DFT results

formula	space group	method	DOS near EF (about ±0.4 eV) [states/eV per atom]
hexagonal InZr₃N₂	No. 194	r²SCAN	0.463
trigonal Au₇PdCu	No. 163	WC	0.340
monoclinic Ni₈SbP₂	No. 12	optPBE-vdW	0.607
cubic Mo₁₅Ta	No. 221	vdW-DF3-opt2	0.611